First-principles data

Calculations on ZrRu2Si2 in I4/mmm (cell parameters taken from ZrNi2Si2) with LAK yield a density of states N(E) averaged over approximately EF ± 0.2 eV of 0.596 states/eV per atom. With r2SCAN+SOC, we obtain for Mg2TiSn in P4/mmm a density of states N(E) averaged over approximately EF ± 0.2 eV of 0.551 states/eV per atom. Calculations on Ni4GaAlSn2 in Pmmm with DFT-PBEsol yield a density of states N(E) averaged over approximately EF ± 0.2 eV of 0.310 states/eV per atom, a modulus of rigidity (Hill average) of 41.48 GPa, a VRH Young's modulus of 113.8 GPa, a Hill-averaged Poisson ratio of 0.372, a speed of sound (longitudinal, polycrystalline) of 4.839 km/s and a transverse elastic wave velocity in the polycrystal of 2.188 km/s. Calculations on BaCrF6 in R-3m ((0001) plane strained biaxially by -1%) with r2SCAN+rVV10 (remark: doubtful: the run may have ended in a false, metastable or unconverged electronic or spin state) yield a density of states N(E) averaged over approximately EF ± 0.2 eV of 0.623 states/eV per atom and an electron spin polarization in an energy window around EF of 100 %. With HISS+SOC, we obtain for TiTaNi2Si2 in Amm2 a density of states N(E) averaged over approximately EF ± 0.2 eV of 0.316 states/eV per atom. Calculations on LaIrSn3 in I4mm with DFT-r2SCAN yield a density of states N(E) averaged over approximately EF ± 0.2 eV of 0.319 states/eV per atom, a polarization-averaged intraband plasma energy of 3.299 eV, an ab-plane unscreened plasma frequency of 3.157 eV, a c-axis unscreened plasma energy of 3.566 eV, a directionally averaged resistivity–mean free path product of 27.07 10⁻¹⁶ Ω m² and a basal-plane resistivity scaling figure of merit (ρ0λ) of 31.14 10⁻¹⁶ Ω m². With DFT-HSE06, we obtain for TiPdAu in I4mm a density of states N(E) averaged over approximately EF ± 0.2 eV of 0.327 states/eV per atom and a mean Fermi velocity ⟨vF⟩ of 5.381 10⁵ m/s. Calculations on TiPd2Cd in P4/mmm (cell parameters taken from TiPd2In) with DFT-r2SCAN yield a density of states N(E) averaged over approximately EF ± 0.2 eV of 0.864 states/eV per atom, a mean Fermi velocity ⟨vF⟩ of 3.146 10⁵ m/s, a polarization-averaged intraband plasma energy of 4.467 eV, an ab-plane unscreened plasma frequency of 4.541 eV, a c-axis unscreened plasma energy of 4.315 eV and a directionally averaged resistivity–mean free path product of 10.32 10⁻¹⁶ Ω m². Calculations on PdNiSi in P4/nmm with DFT (LDA) yield a density of states N(E) averaged over approximately EF ± 0.2 eV of 0.130 states/eV per atom. Calculations on Nb3HfCN3 in P4mm with r2SCAN+SOC yield a density of states N(E) averaged over approximately EF ± 0.2 eV of 0.417 states/eV per atom. With r2SCAN+SOC, we obtain for Ag5Sn in C2 a density of states N(E) averaged over approximately EF ± 0.2 eV of 0.277 states/eV per atom. With DFT-r2SCAN, we obtain for RhNiCuAl3 in P4mm a density of states N(E) averaged over approximately EF ± 0.2 eV of 0.285 states/eV per atom. Calculations on Ti6PdPt in Pm-3 with DFT-PBEsol yield a density of states N(E) averaged over approximately EF ± 0.2 eV of 1.271 states/eV per atom. With DFT-PBEsol, we obtain for MnSnN2 in I-42d (remark: not the ground state) a density of states N(E) averaged over approximately EF ± 0.2 eV of 0.225 states/eV per atom, an electron spin polarization in an energy window around EF of 56.13 % and a maximum local spin moment of 3.909 Bohr magnetons. Calculations on NbPtCu4 in F-43m ((110) plane strained biaxially by -0.8%) with DFT-r2SCAN yield a density of states N(E) averaged over approximately EF ± 0.2 eV of 0.572 states/eV per atom, a strain energy Es of 1.832 meV atom⁻¹ and a mean biaxial stress (tension positive) of -2.910 GPa. Calculations on V2MoFe in Fm-3m with HSEsol yield a density of states N(E) averaged over approximately EF ± 0.2 eV of 0.234 states/eV per atom, a modulus of rigidity (Hill average) of 134.3 GPa, a VRH Young's modulus of 344.9 GPa, an elastic tensor component C11 of 531.8 GPa, an elastic tensor component C12 of 134.2 GPa and an elastic tensor component C44 of 102.7 GPa. Calculations on V4Mo in R-3m (at 8 GPa) with DFT-r2SCAN yield a density of states N(E) averaged over approximately EF ± 0.2 eV of 1.306 states/eV per atom. With DFT (LDA), we obtain for RuNi2Cu in P-6m2 a density of states N(E) averaged over approximately EF ± 0.2 eV of 1.097 states/eV per atom and a mean Fermi velocity ⟨vF⟩ of 3.156 10⁵ m/s. Calculations on Ti4InGeC2 in P-6m2 with DFT-PBEsol yield a density of states N(E) averaged over approximately EF ± 0.2 eV of 0.402 states/eV per atom, a modulus of rigidity (Hill average) of 111.1 GPa, a VRH Young's modulus of 267.9 GPa, an elastic tensor component C11 of 306.8 GPa, an elastic tensor component C12 of 81.52 GPa and an elastic tensor component C13 of 76.28 GPa. With MVS, we obtain for AuCd-type MoIr a density of states N(E) averaged over approximately EF ± 0.2 eV of 0.656 states/eV per atom and a mean Fermi velocity ⟨vF⟩ of 5.986 10⁵ m/s. Calculations on LaCoAl5 in P4/mmm (under 6 GPa) with DFT-r2SCAN yield a density of states N(E) averaged over approximately EF ± 0.2 eV of 0.246 states/eV per atom. Calculations on V5Si in Cmmm (under 4.5 GPa) with optPBE-vdW yield a density of states N(E) averaged over approximately EF ± 0.2 eV of 0.985 states/eV per atom. With DFT-PBEsol, we obtain for Y2Lu2O in P4/mmm a density of states N(E) averaged over approximately EF ± 0.2 eV of 1.060 states/eV per atom, a polarization-averaged intraband plasma energy of 3.538 eV, an ab-plane unscreened plasma frequency of 3.578 eV, a c-axis unscreened plasma energy of 3.455 eV, a directionally averaged resistivity–mean free path product of 13.05 10⁻¹⁶ Ω m² and a basal-plane resistivity scaling figure of merit (ρ0λ) of 13.15 10⁻¹⁶ Ω m². With DFT-r2SCAN, we obtain for Zr3MoRh2 in P4/mmm a density of states N(E) averaged over approximately EF ± 0.2 eV of 0.619 states/eV per atom, a polarization-averaged intraband plasma energy of 4.327 eV, an ab-plane unscreened plasma frequency of 4.535 eV, a c-axis unscreened plasma energy of 3.877 eV, a directionally averaged resistivity–mean free path product of 12.61 10⁻¹⁶ Ω m² and a basal-plane resistivity scaling figure of merit (ρ0λ) of 10.96 10⁻¹⁶ Ω m².